Relaxed structures from a DFT study of an O vacancy holding one H in amorphous In-W oxide (In:W = 5:1)

They can include metastable forms and reference structures, such as a clean host or a free molecule. Learned potentials proposed many of the starting structures, and made any amorphous part.

A periodic cell (HIn50O104W10, charge +1), relaxed in r2SCAN:
165
Lattice="13.1623 0 0 0 13.1623 0 0 0 13.1623" pbc="T T T"
O 8.591 9.337 0.014
O 1.691 7.222 0.067
O 11.206 9.094 0.189
O 11.342 11.685 0.183
O 11.199 5.965 0.316
O 5.782 11.287 0.252
In 9.544 7.507 0.418
O 8.518 11.999 0.579
O 3.025 11.997 0.751
In 4.546 2.54 0.881
O 3.416 4.403 1.079
W 12.375 10.114 1.119
O 7.652 6.248 1.182
O 5.956 0.82 1.316
O 2.164 1.884 1.348
W 5.507 6.931 1.326
In 7.374 10.265 1.401
O 10.863 0.909 1.456
In 1.273 3.877 1.507
O 6.306 8.47 1.708
In 4.817 12.331 1.843
O 3.867 7.309 1.876
O 7.234 3.308 2.11
O 13.124 8.792 2.063
O 12.499 3.46 2.178
In 1.794 7.695 2.188
O 0.037 11.614 2.159
W 7.973 4.904 2.407
In 11.576 5.516 2.36
In 9.657 12.348 2.374
O 9.693 4.487 2.478
O 5.658 5.473 2.469
O 0.725 5.92 2.476
O 10.164 7.327 2.453
In 2.001 11.431 2.598
O 11.094 10.49 2.675
O 4.599 2.452 3.014
O 5.865 10.894 3.031
O 2.519 9.449 3.144
H 5.396 10.068 3.223
O 7.942 0.055 3.299
In 6.665 1.671 3.266
In 11.977 1.795 3.321
O 8.548 10.521 3.279
In 2.52 1.591 3.434
In 4.021 4.502 3.384
O 3.485 12.764 3.379
O 2.077 3.708 3.561
In 10.019 8.961 3.646
O 10.891 13.026 3.965
O 0.604 0.975 4.068
O 7.673 5.411 4.061
In 12.35 11.509 4.256
O 11.949 5.318 4.394
O 3.083 6.249 4.412
In 0.89 5.274 4.59
O 1.262 11.481 4.715
In 7.325 11.734 4.662
O 11.054 2.396 5.099
O 7.041 2.482 5.128
In 2.482 9.765 5.205
O 11.974 9.516 5.272
O 9.105 8.239 5.373
In 4.666 12.9 5.386
O 3.109 1.213 5.504
O 4.525 4.395 5.515
O 0.531 7.288 5.456
In 10.602 4.394 5.562
O 4.098 8.406 5.748
In 6.832 4.494 5.817
O 6.887 9.801 5.825
W 4.133 6.602 5.924
In 1.209 0.145 5.999
In 10.403 0.627 6.064
O 5.895 6.435 6.128
O 3.772 11.117 6.193
O 12.272 12.681 6.214
O 1.347 4.184 6.295
O 8.452 12.81 6.27
O 8.842 4.789 6.41
W 12.735 8.363 6.517
In 3.11 3.039 6.589
W 8.327 9.023 6.775
In 7.462 1.524 6.939
O 11.343 7.304 6.867
O 1.305 9.304 6.864
O 9.558 10.221 7.22
O 5.333 1.051 7.303
In 5.277 10.124 7.254
O 3.26 6.332 7.433
O 1.35 1.693 7.529
O 11.438 4.4 7.525
O 9.464 1.98 7.584
In 0.052 3.344 7.74
O 6.938 3.54 7.762
O 1.416 12.114 7.875
O 8.047 7.79 8.001
O 12.19 9.819 8.096
In 12.349 11.865 8.144
In 9.023 3.934 8.337
O 7.139 10.351 8.28
In 2.308 10.305 8.425
In 8.695 11.864 8.37
O 10.504 12.853 8.365
O 3.733 3.688 8.451
O 13.126 7.613 8.529
O 4.045 9.194 8.647
O 4.893 11.858 8.602
O 7.276 0.233 8.831
In 11.533 6.084 8.759
W 5.396 0.372 9.014
In 5.621 4.257 9.223
In 2.662 5.386 9.245
O 0.841 4.552 9.287
O 9.497 5.676 9.346
In 1.484 0.59 9.383
O 3.598 0.812 9.395
O 12.36 2.303 9.405
O 5.8 6.341 9.404
In 10.53 1.375 9.628
O 10.703 8.032 9.752
W 12.228 8.879 9.797
O 12.863 12.81 9.921
O 5.723 2.083 10.047
In 7.798 6.918 10.024
O 1.07 9.886 10.068
O 9.451 3.031 10.321
In 4.695 7.937 10.274
In 6.806 10.533 10.373
O 7.296 4.392 10.506
O 8.71 11.275 10.522
O 2.839 6.957 10.677
O 6.612 8.576 10.748
In 3.721 2.44 10.76
O 11.944 5.218 10.821
O 11.645 10.362 10.751
O 3.831 4.48 10.92
In 0.089 3.438 10.965
O 5.751 12.313 10.968
O 1.649 1.978 11.065
O 13.039 7.921 11.208
O 2.273 12.314 11.227
In 9.985 4.94 11.419
In 0.286 11.497 11.385
O 10.493 0.311 11.581
O 3.781 9.437 11.617
O 7.861 1.31 11.741
In 1.859 8.677 11.682
W 7.549 3.094 11.773
O 8.933 6.683 11.777
In 4.027 11.431 12.014
In 9.809 10.802 12.217
O 4.078 1.275 12.466
O 12.002 2.374 12.481
In 3.109 5.636 12.518
In 12.944 6.28 12.474
O 1.055 4.588 12.592
O 6.08 3.283 12.746
O 0.108 0.038 12.822
In 2.115 0.637 12.832
O 8.779 3.819 12.836
O 5.12 6.605 12.766
In 6.903 13.015 12.764
W 11.572 0.713 12.944
O 0.626 10.178 13.01

A periodic cell (HIn50O104W10, charge +1), relaxed in HSE06:
165
Lattice="13.1623 0 0 0 13.1623 0 0 0 13.1623" pbc="T T T"
O 8.562 9.337 0.004
O 1.709 7.196 0.065
O 11.156 9.129 0.221
O 11.233 6.014 0.339
O 5.744 11.304 0.255
O 11.263 11.708 0.284
In 9.522 7.501 0.369
O 8.473 12.005 0.57
O 3.002 11.985 0.765
In 4.55 2.552 0.885
O 3.413 4.39 1.069
O 7.593 6.229 1.16
W 12.356 10.092 1.152
O 5.95 0.814 1.318
O 2.129 1.877 1.353
W 5.489 6.936 1.361
In 7.321 10.274 1.359
O 10.872 0.939 1.465
In 1.278 3.877 1.51
O 6.301 8.467 1.725
In 4.783 12.355 1.836
O 3.864 7.339 1.91
O 13.108 8.745 2.02
O 7.22 3.335 2.117
O 12.512 3.455 2.18
In 1.79 7.683 2.186
O 0.015 11.563 2.196
In 11.571 5.476 2.34
In 9.668 12.353 2.339
O 9.673 4.488 2.407
W 7.968 4.92 2.392
O 10.027 7.287 2.408
O 5.633 5.495 2.513
O 0.739 5.913 2.493
In 1.982 11.425 2.615
O 11.101 10.406 2.753
O 4.598 2.447 3.002
O 5.834 10.928 3.015
In 6.68 1.681 3.25
O 2.457 9.445 3.17
H 5.373 10.106 3.223
O 8.495 10.559 3.2
O 7.988 0.097 3.296
In 11.984 1.781 3.306
In 2.502 1.599 3.43
In 4.022 4.485 3.407
O 3.452 12.78 3.365
In 9.832 8.94 3.518
O 2.083 3.708 3.555
O 10.906 12.981 3.948
O 7.704 5.423 4.044
O 0.6 0.996 4.079
In 12.339 11.46 4.294
O 11.939 5.299 4.367
O 3.085 6.228 4.437
In 0.879 5.264 4.593
In 7.318 11.786 4.629
O 1.259 11.496 4.734
O 11.019 2.378 5.046
O 7.034 2.495 5.111
In 2.49 9.779 5.221
In 4.653 12.925 5.333
O 9.126 8.362 5.371
O 12.134 9.561 5.399
O 3.1 1.224 5.504
O 4.524 4.381 5.518
O 0.519 7.233 5.517
In 10.633 4.365 5.564
O 4.097 8.384 5.748
In 6.855 4.502 5.796
O 6.921 9.877 5.836
W 4.136 6.594 5.926
In 1.196 0.152 5.998
In 10.399 0.623 6.024
O 5.894 6.415 6.1
O 3.835 11.122 6.117
O 12.257 12.696 6.232
O 1.337 4.15 6.282
O 8.461 12.826 6.258
O 8.868 4.759 6.384
In 3.115 3.05 6.578
W 12.783 8.344 6.576
W 8.348 9.096 6.793
In 7.478 1.535 6.904
O 11.338 7.355 6.909
O 1.387 9.24 6.893
In 5.292 10.172 7.248
O 5.349 1.091 7.305
O 9.583 10.259 7.277
O 3.288 6.322 7.441
O 1.331 1.671 7.54
O 9.472 1.977 7.546
O 11.481 4.416 7.511
O 6.949 3.551 7.739
In 0.078 3.349 7.773
O 1.435 12.088 7.869
O 8.06 7.836 7.977
In 12.347 11.874 8.146
O 12.264 9.83 8.161
In 9.019 3.92 8.306
O 7.157 10.378 8.278
O 3.749 3.695 8.433
In 8.704 11.9 8.398
O 10.512 12.862 8.411
In 2.284 10.274 8.453
O 13.133 7.604 8.568
O 4.071 9.253 8.65
O 4.933 11.903 8.56
In 11.501 6.108 8.733
O 7.284 0.257 8.829
W 5.414 0.401 8.985
In 5.628 4.249 9.196
In 2.684 5.375 9.248
O 0.885 4.52 9.315
O 9.476 5.672 9.307
In 1.518 0.565 9.372
O 3.62 0.81 9.401
O 12.352 2.32 9.421
O 5.805 6.331 9.409
In 10.543 1.386 9.631
O 10.732 8.034 9.774
W 12.245 8.88 9.837
O 12.911 12.785 9.914
In 7.788 6.926 9.994
O 5.721 2.09 10.051
O 1.095 9.86 10.111
In 4.696 7.95 10.236
O 9.436 3.023 10.277
In 6.829 10.535 10.368
O 7.28 4.367 10.493
O 8.723 11.267 10.538
O 2.871 6.949 10.665
O 6.606 8.582 10.704
In 3.725 2.425 10.773
O 11.928 5.199 10.81
O 11.671 10.344 10.794
O 3.814 4.458 10.921
In 0.105 3.421 10.972
O 5.751 12.279 10.969
O 1.656 1.951 11.058
O 13.056 7.91 11.231
O 2.29 12.306 11.251
In 9.962 4.923 11.351
In 0.318 11.485 11.388
O 10.522 0.329 11.596
O 3.777 9.427 11.613
O 7.842 1.306 11.739
O 8.931 6.664 11.741
In 1.879 8.639 11.697
W 7.534 3.082 11.756
In 4.024 11.41 12.021
In 9.789 10.815 12.255
O 4.059 1.291 12.492
O 12.05 2.343 12.504
In 3.117 5.618 12.514
In 12.943 6.254 12.455
O 1.05 4.579 12.594
O 6.091 3.272 12.748
In 2.104 0.633 12.84
O 8.783 3.805 12.781
O 5.094 6.598 12.819
In 6.876 13.021 12.758
O 0.098 13.156 12.838
W 11.584 0.705 12.963
O 0.569 10.185 13.03

A periodic cell (HIn50O104W10, charge +1), relaxed in r2SCAN:
165
Lattice="13.1623 0 0 0 13.1623 0 0 0 13.1623" pbc="T T T"
O 1.697 7.224 0.024
O 11.179 9.134 0.111
O 8.56 9.342 0.116
O 5.79 11.252 0.118
O 11.36 11.702 0.138
O 11.209 5.98 0.306
In 9.54 7.516 0.438
O 8.52 12.015 0.613
O 3.046 11.991 0.712
In 4.519 2.516 0.843
O 3.429 4.395 1.058
W 12.376 10.102 1.08
O 5.95 0.788 1.227
O 7.7 6.222 1.184
O 2.194 1.88 1.325
W 5.496 6.902 1.315
O 10.887 0.914 1.449
In 1.293 3.874 1.489
In 7.336 10.27 1.503
O 6.305 8.419 1.668
In 4.858 12.245 1.812
O 3.857 7.256 1.881
O 13.089 8.73 1.969
O 7.316 3.287 2.119
In 1.789 7.689 2.134
O 0.066 11.589 2.107
O 12.522 3.471 2.167
In 11.608 5.544 2.347
W 7.999 4.903 2.427
O 5.696 5.433 2.449
In 9.677 12.35 2.381
O 9.724 4.517 2.529
O 0.752 5.907 2.457
O 10.216 7.349 2.465
In 2.026 11.423 2.547
O 11.136 10.48 2.619
O 4.651 2.425 2.988
O 6.062 11.091 2.965
In 6.686 1.585 3.089
O 2.443 9.43 3.108
In 11.987 1.798 3.293
O 3.484 12.761 3.336
O 8.125 0.212 3.433
In 2.533 1.571 3.413
In 4.066 4.476 3.374
O 8.671 10.556 3.362
O 2.122 3.692 3.545
In 10.102 8.969 3.695
O 10.947 13.013 3.939
O 0.612 0.994 4.06
O 7.669 5.405 4.083
In 12.377 11.495 4.218
O 11.991 5.324 4.381
O 3.104 6.198 4.414
In 0.925 5.261 4.565
In 7.315 11.735 4.58
O 1.269 11.494 4.683
O 11.016 2.386 5.049
O 6.77 2.475 5.128
O 11.949 9.486 5.21
In 2.469 9.761 5.155
H 5.813 2.502 5.306
In 4.642 12.831 5.323
O 0.554 7.285 5.428
O 9.101 8.213 5.379
O 3.127 1.208 5.486
O 4.6 4.352 5.518
In 10.651 4.389 5.534
O 4.046 8.397 5.735
O 6.888 9.803 5.849
In 6.88 4.662 5.901
W 4.117 6.615 5.918
In 1.203 0.145 5.982
In 10.384 0.597 6.005
O 5.89 6.513 6.142
O 3.735 11.089 6.186
O 12.262 12.68 6.204
O 1.352 4.177 6.279
O 8.422 12.822 6.268
O 8.89 4.769 6.392
W 12.739 8.346 6.483
In 3.097 3.016 6.597
O 11.357 7.272 6.822
W 8.323 9.013 6.766
O 1.286 9.319 6.82
In 7.485 1.493 7.023
In 5.286 10.142 7.244
O 9.542 10.221 7.223
O 5.368 1.11 7.308
O 3.238 6.323 7.416
O 1.36 1.697 7.513
O 9.48 1.979 7.53
O 11.438 4.39 7.519
In 0.059 3.343 7.733
O 6.975 3.556 7.741
O 1.398 12.122 7.855
O 8.034 7.782 7.996
O 12.176 9.81 8.045
In 12.328 11.858 8.127
In 9.091 3.92 8.327
O 7.12 10.355 8.329
O 3.737 3.691 8.441
In 2.313 10.313 8.373
In 8.673 11.843 8.398
O 10.477 12.834 8.376
O 13.135 7.611 8.476
O 4.845 11.896 8.504
O 4.05 9.196 8.617
In 11.55 6.086 8.749
O 7.273 0.232 8.845
W 5.376 0.368 9.009
In 5.635 4.236 9.227
In 2.663 5.384 9.234
O 0.838 4.557 9.274
O 9.506 5.674 9.335
In 1.468 0.583 9.369
O 3.587 0.825 9.364
O 12.371 2.298 9.387
O 5.807 6.321 9.374
In 10.558 1.348 9.637
O 10.714 8.02 9.707
W 12.229 8.888 9.756
O 12.838 12.814 9.902
O 5.714 2.107 10.033
In 7.803 6.905 10.017
O 1.066 9.891 10.016
In 4.697 7.926 10.238
O 9.478 3.02 10.294
In 6.793 10.502 10.422
O 7.312 4.392 10.513
O 2.842 6.957 10.647
O 8.675 11.289 10.596
In 3.702 2.452 10.728
O 11.646 10.361 10.694
O 11.945 5.215 10.808
O 6.609 8.54 10.756
O 3.836 4.486 10.906
O 5.725 12.331 10.874
O 1.641 1.978 11.041
In 0.086 3.437 10.957
O 13.045 7.915 11.158
O 2.263 12.315 11.184
In 9.987 4.947 11.414
In 0.276 11.494 11.359
O 10.479 0.331 11.583
In 1.858 8.682 11.632
O 3.778 9.437 11.562
O 7.852 1.309 11.716
W 7.554 3.09 11.777
O 8.95 6.701 11.772
In 4.021 11.431 11.97
In 9.771 10.784 12.284
O 4.069 1.275 12.415
In 12.947 6.288 12.447
O 12.023 2.365 12.47
In 3.112 5.638 12.5
O 1.06 4.592 12.575
O 5.117 6.593 12.748
In 6.924 12.968 12.7
O 0.123 0.036 12.798
In 2.122 0.625 12.806
O 6.099 3.284 12.766
O 8.809 3.799 12.824
W 11.582 0.704 12.933
O 0.635 10.169 12.966

A periodic cell (HIn50O104W10, charge +1), relaxed in HSE06:
165
Lattice="13.1623 0 0 0 13.1623 0 0 0 13.1623" pbc="T T T"
O 1.713 7.202 0.021
O 11.14 9.168 0.133
O 8.534 9.338 0.136
O 5.766 11.273 0.127
O 11.306 11.718 0.203
O 11.236 6.024 0.323
In 9.521 7.509 0.407
O 8.487 12.02 0.618
O 3.034 11.98 0.72
In 4.511 2.528 0.85
O 3.42 4.384 1.053
W 12.367 10.09 1.091
O 5.938 0.792 1.233
O 7.641 6.217 1.176
O 2.166 1.874 1.328
W 5.477 6.905 1.358
O 10.903 0.926 1.457
In 1.294 3.875 1.491
In 7.287 10.279 1.491
O 6.282 8.42 1.699
In 4.833 12.269 1.811
O 3.849 7.267 1.923
O 13.081 8.702 1.92
O 7.297 3.307 2.129
In 1.78 7.677 2.127
O 0.051 11.552 2.12
O 12.53 3.468 2.168
In 11.6 5.519 2.333
O 9.699 4.528 2.444
W 7.986 4.915 2.413
O 10.129 7.325 2.436
In 9.675 12.361 2.365
O 5.674 5.447 2.498
O 0.756 5.904 2.474
In 2.01 11.414 2.551
O 11.152 10.419 2.674
O 4.644 2.421 2.98
O 6.037 11.12 2.957
In 6.687 1.596 3.08
O 2.395 9.425 3.119
In 11.994 1.792 3.278
O 8.635 10.585 3.303
O 3.448 12.771 3.32
O 8.126 0.228 3.413
In 2.509 1.577 3.412
In 4.062 4.457 3.401
O 2.121 3.69 3.538
In 9.971 8.958 3.602
O 10.954 12.974 3.93
O 0.603 1.012 4.071
O 7.705 5.412 4.071
In 12.366 11.452 4.241
O 11.978 5.294 4.358
O 3.099 6.166 4.446
In 0.91 5.247 4.57
In 7.304 11.769 4.551
O 1.258 11.502 4.689
O 10.985 2.372 4.998
O 6.778 2.491 5.116
In 2.478 9.771 5.154
H 5.827 2.539 5.297
O 12.047 9.51 5.292
In 4.624 12.846 5.266
O 9.116 8.321 5.387
O 3.112 1.211 5.486
O 4.599 4.323 5.523
In 10.678 4.356 5.545
O 0.525 7.236 5.468
O 4.033 8.365 5.732
In 6.912 4.674 5.884
W 4.115 6.599 5.924
O 6.914 9.864 5.863
In 1.187 0.147 5.982
In 10.38 0.597 5.967
O 5.884 6.487 6.117
O 3.785 11.087 6.116
O 12.246 12.696 6.222
O 1.343 4.142 6.27
O 8.432 12.839 6.252
O 8.918 4.755 6.377
W 12.76 8.333 6.512
In 3.099 3.018 6.594
W 8.34 9.08 6.792
O 1.341 9.263 6.819
O 11.345 7.313 6.855
In 7.502 1.499 6.994
In 5.299 10.188 7.234
O 5.392 1.169 7.334
O 9.564 10.257 7.275
O 3.263 6.31 7.43
O 1.351 1.678 7.526
O 9.486 1.984 7.486
O 11.477 4.402 7.512
O 6.988 3.573 7.719
In 0.085 3.347 7.769
O 1.42 12.097 7.843
O 8.045 7.827 7.984
O 12.245 9.819 8.084
In 12.322 11.866 8.13
In 9.086 3.911 8.304
O 7.144 10.382 8.323
O 3.752 3.692 8.432
In 2.28 10.271 8.375
In 8.687 11.875 8.429
O 10.483 12.846 8.428
O 13.138 7.601 8.498
O 4.914 11.945 8.455
O 4.07 9.253 8.612
In 11.516 6.107 8.728
O 7.296 0.262 8.849
W 5.406 0.398 8.994
In 5.644 4.231 9.199
In 2.684 5.372 9.245
O 0.879 4.526 9.305
O 9.484 5.672 9.306
In 1.514 0.555 9.357
O 3.623 0.819 9.38
O 12.36 2.318 9.406
O 5.808 6.316 9.38
In 10.568 1.363 9.647
O 10.744 8.023 9.723
W 12.255 8.882 9.778
O 12.892 12.795 9.887
In 7.788 6.911 10.001
O 1.096 9.86 10.042
O 5.726 2.124 10.053
In 4.694 7.944 10.199
O 9.457 3.015 10.253
In 6.811 10.508 10.409
O 7.293 4.378 10.504
O 2.873 6.953 10.637
O 8.688 11.27 10.617
In 3.712 2.444 10.741
O 6.599 8.552 10.713
O 11.69 10.347 10.706
O 11.925 5.194 10.799
O 3.816 4.47 10.913
O 5.729 12.305 10.872
O 1.654 1.954 11.028
In 0.102 3.419 10.968
O 13.066 7.902 11.17
O 2.286 12.307 11.2
In 0.313 11.481 11.346
In 9.96 4.934 11.358
O 10.508 0.353 11.595
In 1.876 8.65 11.644
O 3.775 9.432 11.557
O 7.834 1.306 11.727
O 8.944 6.687 11.749
W 7.527 3.08 11.76
In 4.024 11.413 11.977
In 9.738 10.792 12.334
O 4.05 1.294 12.438
In 12.942 6.265 12.424
O 12.078 2.328 12.498
In 3.119 5.626 12.502
O 1.051 4.587 12.578
In 6.904 12.976 12.709
In 2.114 0.622 12.808
O 6.099 3.276 12.769
O 8.796 3.792 12.771
O 5.095 6.587 12.807
O 0.122 13.153 12.801
W 11.599 0.686 12.95
O 0.596 10.17 12.969

A periodic cell (HIn50O104W10, charge +1), relaxed in r2SCAN:
165
Lattice="13.1623 0 0 0 13.1623 0 0 0 13.1623" pbc="T T T"
O 0.875 10.164 0.115
O 1.903 7.249 0.152
O 0.361 0.033 0.364
O 3.316 12.006 0.421
O 11.303 6.125 0.453
In 9.638 7.477 0.466
In 4.468 2.609 0.826
In 7.169 10.127 0.792
O 8.709 11.721 0.751
O 6.368 0.78 1.171
O 3.481 4.546 1.197
W 12.285 9.907 1.244
O 2.301 2.021 1.272
O 7.791 6.221 1.276
In 1.396 4.006 1.497
O 11.091 0.784 1.592
W 5.63 6.899 1.642
In 4.923 12.584 1.614
O 12.562 3.728 1.924
In 2.028 11.247 1.885
O 13.006 8.473 1.988
O 6.552 8.415 2.147
O 7.439 3.332 2.231
O 4.037 7.405 2.185
In 1.879 7.652 2.226
O 5.979 10.966 2.251
In 11.739 5.717 2.446
O 10.883 10.232 2.386
O 0.052 11.258 2.409
O 9.932 4.459 2.47
W 8.22 4.893 2.482
O 0.854 5.921 2.593
O 10.204 7.32 2.605
O 5.754 5.43 2.714
In 9.399 11.91 2.709
O 4.686 2.337 2.887
In 11.922 2.163 2.998
O 2.404 9.494 2.981
O 3.296 12.709 2.96
In 6.762 1.585 3.19
In 2.302 1.46 3.349
In 4.085 4.284 3.475
O 8.477 10.148 3.544
O 8.42 0.387 3.558
O 0.305 0.941 3.631
O 2.075 3.576 3.567
H 5.756 0.034 3.942
In 10.177 8.869 3.941
In 6.452 9.894 3.958
O 7.966 5.446 4.143
O 10.741 12.311 4.239
In 12.815 12.191 4.253
O 3.144 6.026 4.421
O 12.113 5.235 4.455
O 10.813 2.384 4.717
In 1.052 5.194 4.667
In 2.604 9.796 5.013
O 4.637 10.618 4.99
O 1.695 11.717 4.994
In 4.328 12.726 4.981
O 6.918 2.486 5.074
In 9.713 0.695 5.178
O 12.014 9.109 5.255
O 2.953 1.123 5.379
O 0.896 7.244 5.492
O 4.574 4.274 5.605
In 10.736 4.321 5.564
O 3.975 8.231 5.638
In 6.902 4.484 5.747
O 9.375 8.414 5.833
W 4.15 6.478 5.933
O 6.929 9.428 6.022
O 5.936 6.381 6.071
O 12.518 12.867 6.245
O 1.433 4.009 6.334
O 8.93 4.387 6.382
W 12.986 8.247 6.528
In 1.47 13.08 6.6
In 3.232 2.899 6.718
O 1.393 9.508 6.718
O 5.664 12.456 6.696
O 8.678 0.667 6.94
In 6.817 1.575 6.921
O 11.833 6.953 7.029
W 8.514 9.331 7.089
In 5.339 10.345 7.097
O 9.602 10.773 7.274
O 4.763 1.538 7.413
O 11.447 4.061 7.539
O 3.338 6.269 7.487
O 3.411 12.017 7.62
O 1.589 1.638 7.8
In 0.168 3.212 7.781
O 6.925 3.582 7.76
In 11.837 11.718 7.82
O 12.189 9.698 7.996
O 7.215 10.606 8.306
In 9.019 3.838 8.357
O 4.073 9.382 8.427
O 0.465 7.852 8.537
O 8.511 8.229 8.451
In 2.177 10.379 8.476
O 0.772 12.091 8.452
In 8.506 12.367 8.525
W 4.811 13.102 8.465
O 3.659 3.786 8.61
O 6.638 0.348 8.811
In 11.688 5.779 8.842
O 10.489 12.856 8.867
In 5.632 4.519 9.149
O 0.622 4.764 9.227
In 2.543 5.49 9.331
O 9.572 5.613 9.255
O 5.914 6.535 9.257
O 3.591 0.736 9.526
O 12.625 2.166 9.506
In 1.095 0.633 9.715
O 11.137 7.695 9.741
W 12.495 8.797 9.728
O 5.094 11.728 9.815
O 9.672 2.865 10.048
In 4.715 8.123 10.038
In 7.866 6.947 10.133
In 10.866 1.187 10.223
O 1.131 9.931 10.225
O 5.805 2.842 10.35
O 7.47 4.659 10.535
In 6.829 10.584 10.476
In 3.774 2.555 10.625
O 2.958 7.11 10.63
O 11.672 10.277 10.594
O 6.617 8.61 10.758
O 8.55 11.666 10.813
O 12.559 0.018 11.041
O 3.663 4.6 11.006
O 11.875 5.085 10.975
O 1.73 2.126 11.126
In 0.125 3.493 11.09
O 2.08 12.41 11.2
In 9.844 4.801 11.309
O 0.101 7.906 11.25
O 3.874 9.542 11.525
O 7.542 1.469 11.567
In 0.203 11.367 11.606
In 4.019 11.586 11.642
W 7.172 3.232 11.742
O 9.093 6.678 11.784
In 2.01 8.724 11.812
O 10.181 0.33 12.137
In 9.996 10.721 12.11
O 4.139 1.33 12.379
O 12.117 2.22 12.503
In 12.933 6.317 12.476
O 6.15 11.45 12.469
O 1.1 4.706 12.601
In 3.26 5.761 12.602
O 8.684 3.722 12.652
In 7.679 13.054 12.745
In 2.146 0.753 12.771
O 8.656 9.225 12.92
O 5.978 3.643 12.984
W 11.782 0.553 13.092
O 5.258 6.668 13.077
O 11.31 9.033 13.136
O 11.653 11.558 13.141

A periodic cell (HIn50O104W10, charge +1), relaxed in HSE06:
165
Lattice="13.1623 0 0 0 13.1623 0 0 0 13.1623" pbc="T T T"
O 11.364 9.009 0.033
O 1.921 7.254 0.142
O 0.868 10.197 0.144
O 0.376 0.047 0.34
O 11.326 6.168 0.435
In 9.684 7.537 0.44
O 3.366 11.964 0.448
In 7.169 10.127 0.686
O 8.645 11.837 0.704
In 4.448 2.61 0.857
O 3.473 4.553 1.188
W 12.264 9.939 1.25
O 6.085 0.849 1.253
O 2.285 2.038 1.285
O 7.749 6.238 1.306
O 11.113 0.852 1.514
In 1.387 4.033 1.488
W 5.629 6.904 1.63
In 4.822 12.515 1.825
O 12.547 3.785 1.863
In 1.989 11.223 1.852
O 13.041 8.572 2.046
O 6.523 8.456 2.059
O 4.042 7.397 2.182
In 1.869 7.677 2.198
O 6.137 11.039 2.218
O 7.428 3.315 2.256
O 9.898 4.501 2.378
In 11.737 5.747 2.427
O 10.891 10.303 2.419
W 8.19 4.886 2.469
O 0.057 11.317 2.464
O 0.849 5.959 2.601
O 10.24 7.357 2.573
O 5.752 5.453 2.726
In 9.267 11.891 2.697
In 11.812 2.276 2.933
O 4.628 2.422 2.937
O 2.41 9.499 2.989
O 3.111 12.732 2.952
In 6.591 1.656 3.262
O 8.177 0.362 3.429
In 2.228 1.514 3.374
O 2.042 3.63 3.545
In 4.047 4.351 3.472
O 0.201 1.071 3.618
O 8.519 10.115 3.567
In 10.219 8.859 3.944
In 6.51 9.854 3.905
H 5.531 0.048 3.96
O 7.995 5.401 4.143
In 12.558 12.375 4.07
O 10.542 12.553 4.175
O 12.103 5.182 4.421
O 3.156 6.025 4.482
O 10.66 2.472 4.62
In 1.039 5.193 4.679
O 4.779 10.493 4.886
In 9.375 0.915 5.019
In 2.708 9.691 5.014
In 4.161 12.614 5.041
O 7.084 2.448 5.139
O 12.014 9.044 5.268
O 2.279 11.69 5.29
O 2.893 1.193 5.368
O 0.878 7.193 5.528
O 4.614 4.266 5.597
In 10.749 4.344 5.608
O 4.028 8.168 5.713
In 6.959 4.473 5.773
O 9.419 8.367 5.828
W 4.196 6.413 5.981
O 6.99 9.317 5.989
O 5.974 6.331 6.138
O 12.68 12.58 6.086
O 1.469 4.001 6.34
O 8.96 4.423 6.455
W 12.992 8.22 6.542
In 1.491 13.051 6.629
In 3.258 2.871 6.727
O 1.391 9.466 6.675
O 5.473 12.313 6.734
O 8.593 0.619 6.867
In 6.794 1.604 7.035
In 5.384 10.213 7.035
O 11.852 6.936 7.074
W 8.538 9.265 7.074
O 9.614 10.715 7.253
O 4.763 1.466 7.384
O 11.514 4.068 7.536
O 3.383 6.222 7.522
O 1.585 1.609 7.815
In 0.224 3.226 7.803
O 6.929 3.6 7.794
In 11.851 11.688 7.753
O 3.32 12.025 7.877
O 12.19 9.681 7.996
O 7.218 10.539 8.221
In 9 3.86 8.419
O 8.514 8.171 8.434
O 4.084 9.364 8.41
In 2.148 10.325 8.437
In 8.552 12.315 8.434
O 0.492 7.884 8.544
O 0.712 12.092 8.458
W 4.784 13.031 8.496
O 3.707 3.768 8.621
O 10.539 12.914 8.711
O 6.646 0.246 8.764
In 11.695 5.766 8.858
In 5.653 4.522 9.205
O 0.663 4.758 9.256
O 9.601 5.611 9.299
O 5.928 6.53 9.325
In 2.581 5.463 9.351
O 12.65 2.169 9.502
O 3.668 0.775 9.566
In 1.122 0.616 9.718
W 12.505 8.811 9.729
O 11.173 7.697 9.751
O 5.12 11.713 9.866
O 9.681 2.829 10.041
In 4.729 8.14 10.04
In 10.9 1.162 10.152
In 7.866 6.976 10.163
O 1.16 9.925 10.223
O 5.858 2.828 10.388
In 6.874 10.601 10.39
O 7.501 4.64 10.549
O 8.654 11.557 10.546
In 3.802 2.56 10.644
O 2.99 7.091 10.628
O 11.724 10.275 10.61
O 6.622 8.648 10.766
O 12.615 0.007 11.024
O 3.702 4.596 11.015
O 11.878 5.064 10.97
O 1.745 2.119 11.122
In 0.144 3.482 11.08
O 0.12 7.902 11.243
O 2.118 12.408 11.229
In 9.85 4.824 11.33
O 3.873 9.513 11.545
In 0.243 11.361 11.599
O 7.595 1.459 11.699
In 4.027 11.543 11.664
W 7.193 3.223 11.773
O 9.075 6.693 11.81
In 2.021 8.691 11.783
O 10.284 0.218 12.038
In 9.966 10.956 12.063
O 4.13 1.381 12.393
O 12.109 2.219 12.449
In 12.934 6.305 12.438
O 6.181 11.437 12.412
O 1.109 4.715 12.585
In 3.259 5.756 12.598
O 8.698 3.752 12.659
In 2.172 0.764 12.776
O 8.765 9.334 12.918
W 11.82 0.562 13.039
O 6.005 3.613 13.007
In 7.352 13.15 12.982
O 5.25 6.647 13.086
O 11.676 11.548 13.159
